monoclinic Hf0.5Zr0.5O2, space group P21/c, with Ce substituted on 6.25% of the cation sublattice, in-plane lattice fixed to the polar phase's (001) plane at -3% biaxial strain, most stable orientation of this phase, one Hf15Zr15Ce2O64 special quasirandom structure by r2SCAN+rVV10 -> mean Bader net atomic charge on cerium 2.40 e, mean Bader net atomic charge on hafnium 2.71 e, mean Bader net atomic charge on zirconium 2.67 e, mean Bader net atomic charge on oxygen -1.34 e
tetragonal polymorph of ZrO2 (P42/nmc) with cerium replacing 6.25% of the host cations, in-plane lattice fixed to the polar phase's (001) plane at +1% biaxial strain, most stable orientation of this phase, one Zr30Ce2O64 special quasirandom structure by r2SCAN+rVV10 -> mean Bader net atomic charge on cerium 2.42 e, mean Bader net atomic charge on zirconium 2.69 e, mean Bader net atomic charge on oxygen -1.34 e
monoclinic (P21/c) HfO2 with Ce on 6.25% of the cation sites, with the dopants filling adjacent cation planes in turn, normal to the polar phase's b axis, stress-free, Hf30Ce2O64 cell by r2SCAN+rVV10 -> mean Bader net atomic charge on cerium 2.41 e, mean Bader net atomic charge on hafnium 2.72 e, mean Bader net atomic charge on oxygen -1.35 e
antipolar orthorhombic (Pbca) ZrO2 with Ce on 12.5% of the cation sites, with the dopants clustered on neighbouring sites, fully relaxed Zr28Ce4O64 supercell by r2SCAN+rVV10 -> mean Bader net atomic charge on cerium 2.41 e, mean Bader net atomic charge on zirconium 2.69 e, mean Bader net atomic charge on oxygen -1.33 e